Relaxed structures from a DFT study of Zr on Si's site near the interface of orthorhombic Hf0.5Zr0.5O2(100) on amorphous SiO2

They can include metastable forms and reference structures, such as a clean host or a free molecule. Learned potentials proposed many of the starting structures, and made any amorphous part.

A periodic cell (Hf50O348Si73Zr51, charge +1, net moment 1 μB), relaxed in HSE06:
522
Lattice="11.3553 11.343 0 -11.2586 11.343 0 0 0 25.8547" pbc="T T T"
O -1.61 7.979 0.026
O -1.564 19.322 0.021
O -0.098 10.247 0.062
O -0.053 21.596 0.057
O 2.892 5.998 0.163
O -6.347 7.642 0.236
O 4.964 7.642 0.236
O -4.51 12.405 0.183
O 6.799 12.404 0.187
O 2.933 17.336 0.164
O 0.357 6.781 0.324
O -4.034 8.841 0.255
O 7.276 8.846 0.264
O -1.941 13.231 0.292
O 9.367 13.227 0.286
O 0.4 18.122 0.322
O -8.85 10.917 0.38
O 2.46 10.919 0.381
O -6.35 15.48 0.415
O 4.953 15.473 0.417
Zr -2.186 4.122 0.959
Hf 1.102 4.974 0.963
Zr -8.843 13.174 0.964
Zr 2.466 13.173 0.959
Zr -2.139 15.465 0.961
Hf 1.146 16.315 0.959
Hf -7.744 9.284 1.052
Hf 3.564 9.286 1.057
Zr -0.009 8.587 1.214
Zr 0.039 19.933 1.207
Zr 4.652 5.839 1.309
Zr -4.472 10.684 1.284
Zr 6.838 10.687 1.293
Zr 4.7 17.181 1.303
Hf -3.077 7.394 1.407
Hf -0.794 11.943 1.443
Hf 10.514 11.945 1.445
Hf -5.341 14.125 1.371
Hf 5.968 14.123 1.374
Hf -3.027 18.739 1.41
O -2.515 10.747 1.757
O 8.793 10.749 1.763
O -7.015 12.964 1.794
O 4.293 12.959 1.796
O -0.392 3.712 1.853
O -4.714 6.203 1.878
O 1.866 8.461 1.894
O -0.344 15.055 1.852
O -4.666 17.554 1.886
O 1.911 19.802 1.891
O -5.989 10.094 2.408
O 5.323 10.094 2.421
O -3.57 14.673 2.44
O 7.741 14.67 2.441
O 0.931 1.094 2.468
O 2.019 3.406 2.454
O 0.982 12.434 2.462
O 2.07 14.747 2.451
O -2.416 5.612 2.594
O -1.403 7.931 2.57
O -2.368 16.956 2.595
O -1.351 19.277 2.568
O 3.201 5.589 2.663
O -7.149 7.92 2.662
O 4.163 7.918 2.663
O -0.277 10.231 2.697
O 3.255 16.931 2.662
O -0.226 21.575 2.697
O -4.781 12.368 2.754
O 6.527 12.368 2.76
O 0.708 6.158 2.94
O 0.757 17.5 2.94
O -3.82 8.699 2.959
O 7.49 8.699 2.968
O -8.292 10.755 3.04
O 3.02 10.751 3.042
O -5.964 15.399 3.008
O 5.346 15.391 3.01
O -1.511 1.631 3.113
O -1.463 12.974 3.109
Zr 0.259 2.852 3.623
Zr 2.427 7.332 3.621
Zr -6.667 11.857 3.618
Zr 4.642 11.855 3.622
Zr 0.308 14.192 3.619
Zr 2.473 18.674 3.616
Zr -4.244 5.119 3.657
Zr -2.041 9.699 3.725
Zr 9.27 9.7 3.729
Zr -4.198 16.465 3.659
Hf 3.431 4.083 4.026
Hf -0.997 6.305 4.022
Hf -5.655 8.598 3.964
Hf 5.653 8.598 3.97
Hf -10.048 10.887 3.989
Hf 1.259 10.884 3.986
Hf -3.308 13.16 4.024
Hf 8.003 13.16 4.031
Hf 3.483 15.425 4.021
Hf -0.95 17.65 4.021
O -0.953 4.251 4.531
O -5.466 6.542 4.479
O 5.845 6.547 4.494
O 1.258 8.799 4.508
O -3.194 11.112 4.538
O 8.112 11.109 4.548
O -7.739 13.342 4.477
O 3.574 13.34 4.483
O -0.905 15.596 4.526
O 1.311 20.145 4.509
O 0.519 1.289 5.039
O -6.233 10.351 5.03
O 0.57 12.628 5.026
O 2.764 5.824 5.128
O -1.726 8.101 5.061
O 5.077 10.354 5.052
O -3.952 14.91 5.064
O 7.357 14.909 5.066
O 2.814 17.165 5.121
O -1.681 19.444 5.061
O 1.69 3.556 5.241
O -2.825 5.832 5.226
O 1.74 14.896 5.236
O -2.782 17.176 5.225
O -7.348 8.086 5.266
O 3.951 8.091 5.261
O -0.586 10.383 5.272
O -0.535 21.727 5.278
O -5.055 12.646 5.351
O 6.256 12.643 5.359
O 0.196 6.541 5.72
O -4.329 8.832 5.666
O 6.972 8.836 5.677
O -8.823 11.102 5.72
O 2.49 11.098 5.718
O -6.561 15.618 5.718
O 4.745 15.614 5.718
O 0.246 17.885 5.717
O -2.075 13.383 5.753
O 9.234 13.379 5.761
Zr -2.189 4.091 6.3
Zr 4.578 6.356 6.283
Zr 0.08 8.636 6.268
Zr -4.45 10.894 6.287
Zr 6.866 10.897 6.297
Zr -8.944 13.15 6.289
Zr 2.366 13.146 6.284
Zr -2.141 15.433 6.289
Zr 4.634 17.696 6.28
Zr 0.133 19.979 6.268
Hf -3.178 7.436 6.591
Hf -7.651 9.688 6.612
Hf 3.664 9.69 6.617
Hf -0.894 11.982 6.603
Hf 10.427 11.985 6.613
Hf -3.139 18.781 6.598
Hf 1.367 5.142 6.664
Hf -5.399 14.233 6.667
Hf 5.911 14.232 6.671
Hf 1.426 16.487 6.651
O -4.872 6.252 7.115
O 1.937 8.595 7.132
O -4.832 17.596 7.145
O 1.978 19.919 7.134
O -0.358 3.991 7.182
O -2.635 10.866 7.189
O 8.683 10.863 7.192
O -7.122 13.115 7.201
O 4.185 13.107 7.222
O -0.305 15.347 7.168
O 0.834 1.146 7.609
O -1.412 7.974 7.645
O 0.872 12.487 7.578
O -1.364 19.313 7.642
O 3.148 5.678 7.7
O -5.9 10.255 7.654
O 5.416 10.259 7.708
O -3.628 14.795 7.723
O 7.683 14.793 7.722
O 3.206 17.017 7.691
O -2.522 5.707 7.849
O 4.307 7.979 7.847
O -0.284 10.23 7.812
O -2.469 17.039 7.832
O -0.22 21.571 7.828
O 1.988 3.412 7.95
O -7.027 7.998 7.867
O 2.047 14.751 7.942
O -4.737 12.524 7.991
O 6.57 12.52 7.995
O 0.757 6.284 8.337
O -3.783 8.594 8.321
O 7.518 8.592 8.322
O 0.824 17.626 8.335
O -1.522 1.771 8.424
O -8.236 10.839 8.373
O 3.082 10.844 8.372
O -1.482 13.122 8.428
O -6.005 15.339 8.43
O 5.305 15.326 8.426
Zr -4.355 5.243 8.911
Zr 2.503 7.46 8.866
Zr 9.223 9.743 8.875
Zr -2.081 9.753 8.879
Zr 0.226 14.252 8.935
Zr -4.284 16.559 8.899
Zr 2.562 18.792 8.873
Zr 0.185 2.902 8.957
Zr -6.514 12 8.962
Zr 4.796 11.997 8.978
Hf -10.083 10.84 9.146
Hf 1.215 10.845 9.116
Hf -1.085 6.447 9.187
Hf -1.027 17.767 9.166
Hf -5.595 8.726 9.287
Hf 5.679 8.759 9.308
Hf 7.998 13.297 9.337
Hf 3.482 15.404 9.344
Hf 3.429 4.06 9.359
Hf -3.327 13.284 9.356
O 1.184 8.784 9.627
O 1.273 20.13 9.649
O -5.592 6.633 9.683
O -0.97 4.386 9.842
O 5.785 6.655 9.773
O -0.927 15.707 9.837
O -2.996 11.302 9.997
O 8.291 11.292 9.985
O -7.722 13.328 9.998
O 3.622 13.336 10.035
O 0.626 1.227 10.126
O 0.73 12.607 10.069
O -1.701 8.184 10.235
O -6.136 10.487 10.243
O 2.795 17.187 10.25
O -1.645 19.505 10.222
O 2.728 5.853 10.266
O -2.879 5.994 10.405
O 3.856 8.226 10.422
O -0.591 10.421 10.351
O 5.104 10.501 10.371
O -3.949 15.069 10.407
O 7.37 15.068 10.405
O -2.801 17.318 10.371
O -0.544 21.731 10.361
O -7.407 8.222 10.543
O 1.611 3.559 10.64
O -5.068 12.822 10.629
O 6.282 12.817 10.619
O 1.677 14.904 10.635
O -4.283 8.982 10.947
O 7.05 9.019 10.907
O 0.046 6.595 11.02
O 2.198 10.887 11.044
O 0.075 17.913 10.999
O -2.118 2.236 11.129
O -9.034 10.864 11.129
O -6.621 15.68 11.062
O 4.738 15.677 11.05
O -2.114 13.579 11.166
Zr 4.421 6.479 11.446
Zr 0.139 8.719 11.431
Zr 4.517 17.774 11.437
Zr 0.192 20.021 11.433
Zr -2.254 4.298 11.491
Zr -9.071 12.912 11.517
Zr 2.213 12.902 11.486
Zr -2.219 15.642 11.5
Zr -4.585 10.993 11.683
Zr 6.84 11.004 11.656
Hf -1.326 11.76 11.669
Hf 10.098 11.796 11.662
Hf -3.067 7.585 11.837
Hf 1.287 16.62 11.839
Hf -3.014 18.921 11.775
Hf 1.237 5.284 11.858
O -4.828 17.719 11.932
O -4.916 6.418 12.147
Hf -5.374 14.433 12.106
Hf 5.956 14.388 12.068
O 1.847 8.413 12.282
Hf -7.955 9.511 12.317
Hf 3.352 9.68 12.297
O 1.874 19.584 12.284
O -0.438 4.019 12.536
O -0.399 15.348 12.521
O 0.294 1.513 12.625
O -2.881 11.131 12.617
O 8.507 11.212 12.614
O 0.299 12.828 12.561
O 3.072 17.151 12.821
O 3.011 5.879 12.852
O 4.534 7.954 12.898
O -1.397 8.194 12.879
O -0.36 10.356 12.944
O 3.562 11.989 12.88
O -1.351 19.542 12.858
O -0.273 21.687 12.944
O -2.54 5.813 12.989
O -7.805 12.377 12.986
O -2.502 17.224 12.965
O -6.157 10.431 13.082
O 6.104 12.568 13.082
O -5.19 12.65 13.132
O -6.688 7.77 13.172
O 7.464 15.167 13.224
O -3.863 15.259 13.215
O 1.889 3.325 13.295
O 1.931 14.554 13.265
Si 0.285 2.899 13.433
O 7.404 8.515 13.408
O 5.348 10.269 13.43
Si 0.303 14.197 13.393
O -4.009 8.307 13.538
O 4.511 14.604 13.512
Si -5.198 7.269 13.565
O -6.734 14.797 13.589
O 0.802 5.909 13.783
Si 4.883 11.803 13.836
Si -6.476 11.887 13.785
O 0.871 17.169 13.77
Si -0.959 9.286 14.018
Si -0.909 20.626 14.004
Si -3.516 5.169 14.136
Si -3.524 16.632 14.1
O -8.603 9.851 14.181
Si 2.275 6.145 14.335
Zr 5.858 8.161 14.27
O 2.809 9.861 14.253
Si 2.346 17.451 14.311
Si 3.163 3.533 14.403
Si 3.188 14.811 14.371
O -4.798 17.577 14.488
O -4.842 6.038 14.6
O 0.344 8.735 14.793
O -0.244 13.978 14.846
O 0.352 20.056 14.818
O -0.276 2.679 14.881
O -2.078 9.597 15.14
O 9.21 9.584 15.128
O 2.97 16.203 15.143
O 2.891 4.916 15.189
O 2.615 7.469 15.19
Si 1.896 8.945 15.191
O 2.581 18.767 15.192
Si 1.923 20.256 15.179
O -6.505 12.035 15.411
O 4.831 12.049 15.445
O -2.642 4.994 15.48
O -8.399 13.722 15.499
O 2.888 13.661 15.473
O -2.673 16.423 15.464
O -10.917 11.633 16.002
O 0.404 11.614 15.992
Si -0.268 1.764 16.211
Si -0.209 13.087 16.193
O -1.793 7.35 16.447
Si -7.156 13.187 16.378
Si 4.129 13.195 16.392
O -6.198 14.504 16.541
O 5.06 14.526 16.544
O -1.738 18.698 16.469
Si -2.092 8.936 16.635
O -1.757 12.9 16.605
O 9.53 12.921 16.602
Si -2.019 20.284 16.631
Si -1.922 5.767 16.721
O 1.787 9.534 16.715
Si -1.883 17.106 16.709
O 1.825 20.876 16.693
O -0.53 5.004 17.048
O -0.501 16.313 16.987
Si 0.547 10.479 17.165
Si 0.608 21.832 17.159
O 0.511 2.626 17.332
O 0.582 13.971 17.29
O -3.761 14.405 17.331
O 7.503 14.409 17.311
O -3.513 9.144 17.435
O 7.751 9.12 17.364
O -0.847 9.66 17.401
O -0.809 21.032 17.407
Si -5.218 14.922 17.755
Si 6.055 14.94 17.753
O -7.576 12.747 17.884
O 3.703 12.744 17.889
Si -2.563 13.494 17.867
Si 8.713 13.519 17.857
Si -0.255 3.813 18.125
O -2.705 5.573 18.102
Si -0.192 15.149 18.09
O -5.155 16.505 18.136
O 6.118 16.512 18.147
O -2.622 16.902 18.115
O -10.414 11.301 18.517
O 0.855 11.319 18.515
O -1.612 3.107 18.698
O -3.174 12.273 18.707
O 8.102 12.296 18.7
O -1.522 14.425 18.698
Si -4.239 8.913 18.9
Si 7.096 8.906 18.885
Si -3.994 5.813 19.007
O 5.578 14.104 19.047
Si -3.917 17.14 19.011
O -5.704 14.106 19.057
O -5.854 9.051 19.184
O 5.485 9.053 19.176
O 0.627 4.33 19.344
O -4.005 7.38 19.305
O 7.332 7.375 19.275
O 0.688 15.703 19.296
Si -7.003 13.194 19.353
Si 4.282 13.197 19.356
O 1.286 6.883 19.691
O 1.31 18.25 19.689
O 7.848 9.943 19.856
O -3.535 9.953 19.914
Si 0.316 10.925 19.989
Si -2.811 11.387 20.002
Si 8.507 11.411 19.983
Si 0.373 22.29 19.99
O 0.586 9.355 20.067
O -1.241 11.193 20.105
O 10.084 11.29 20.075
O -6.54 11.883 20.146
O 4.75 11.883 20.14
O 0.58 20.712 20.103
O -3.868 5.05 20.416
Si 1.149 5.423 20.379
O -8.235 8.719 20.411
O 3.108 8.692 20.4
O -7.962 13.997 20.396
O 3.322 13.996 20.398
O -3.806 16.4 20.429
Si 1.195 16.78 20.357
Si 1.568 8.213 20.573
Si -6.629 8.786 20.609
Si 4.707 8.784 20.608
Si 1.586 19.574 20.582
O 2.616 5.072 20.92
O 2.664 16.428 20.895
O -10.262 11.768 21.157
O 1.024 11.757 21.159
O -6.19 15.705 21.233
O 5.107 15.687 21.236
O -3.254 12.21 21.292
O 8.021 12.175 21.292
Si 3.558 3.894 21.441
O -6.123 7.441 21.359
O 5.229 7.448 21.358
Si 3.59 15.244 21.434
O 0.182 5.524 21.676
O -6.26 9.931 21.696
O 5.072 9.938 21.684
Si -6.569 11.502 21.723
Si 4.729 11.504 21.718
Si -4.683 15.949 21.707
Si 6.617 15.944 21.697
O 0.232 16.857 21.662
O 1.088 7.932 22.096
O 1.118 19.27 22.104
O 7.268 14.58 22.243
O -4.044 14.584 22.258
O 3.301 11.747 22.371
O -7.991 11.772 22.38
Si -4.014 12.991 22.445
Si 7.28 12.988 22.439
Si -9.563 11.985 22.581
Si 1.731 11.972 22.579
O -5.5 12.376 22.557
O 5.785 12.394 22.552
O -4.805 5.759 22.828
Si 0.466 6.622 22.841
O -4.746 17.105 22.841
Si 0.505 17.95 22.836
Si -5.837 7.011 22.897
Si 5.487 7.017 22.903
O 3.351 3.657 23.034
O 3.37 15.009 23.026
O 1.384 2.115 23.174
O 1.423 13.445 23.171
O 4.108 6.679 23.655
O -0.887 6.773 23.701
O -10.066 10.907 23.691
O 1.235 10.896 23.693
O 4.149 18.006 23.664
O -0.85 18.097 23.695
O -5.129 8.205 23.754
O 6.189 8.214 23.761
O -3.168 12.746 23.804
O 8.125 12.742 23.8
O 1.633 6.214 23.863
O 1.671 17.547 23.862
Si 2.496 2.84 24.147
Si 2.53 14.18 24.141
Si 2.848 6.936 24.672
Si 2.885 18.272 24.67
O -7.957 13.075 24.984
O 3.346 13.077 24.975
O 2.688 8.463 25.172
O 2.729 19.8 25.169
Si -1.102 6.442 25.288
Si -5.414 8.668 25.257
Si 5.897 8.672 25.265
Si -10.159 11.089 25.277
Si 1.148 11.084 25.279
Si -3.322 13.246 25.304
Si 7.983 13.245 25.302
Si -1.059 17.782 25.287
O 1.867 3.572 25.507
O -0.614 4.8 25.547
O 1.905 14.911 25.503
O -0.572 16.14 25.546
O -6.085 10.092 25.643
O 5.225 10.094 25.652
O -3.81 14.746 25.665
O 7.497 14.744 25.664
O 0.596 1.21 25.8
O -2.652 5.894 25.835
O 0.643 12.549 25.797
O -2.608 17.238 25.84
